1. GaMnNi₃, (110) slab, thickness ≈ 8 Å, indices referred to the ordered cell, Pt substituted for the outermost Ni: HISS (remark: doubtful: the cells may differ in a second way, such as a distortion that only some of them made, so their differences needn't come from the stated change) net magnetization 1.2 Bohr magnetons per atom
2. cubic NiRuSc₂ in Fm3̄m, Zr substitutional on Sc (Zr_Sc), on 1 of 16 sublattice sites: DFT (r2SCAN) unit-cell parameter a 6.346 Å, average bond length at the dopant site (8 nearest neighbors) 2.733 Å, relative change in mean atomic volume 0.446 %
3. D0c AlPt₃, Nb substitutional on Al (Nb_Al), x_Nb = 12.5%: PBEsol+SOC (remark: doubtful) near-Fermi-level density of states (DOS, window half-width ≈ 0.4 eV) 0.517 states/eV per atom
4. BaPtO3 in P63mc: DFT (r2SCAN) C44 10.55 GPa, Poisson's ratio from the Hill-averaged bulk and shear moduli 0.329